Calculated properties

Crystal; Symmetry; Functional; Highest phonon frequency ω_max [cm^-1]; Average phonon wavenumber [cm^-1]; Debye temperature from the first moment of the phonon density of states [K]; Largest gap in the phonon spectrum [cm^-1]; Vibrational energy at 0 K [meV/atom]; Isochoric specific heat capacity (298 K) [J/(g K)]
KEuIrH₆; F4̄3m; r²SCAN; 2020; 785; 1506; 720; 146.0; 0.284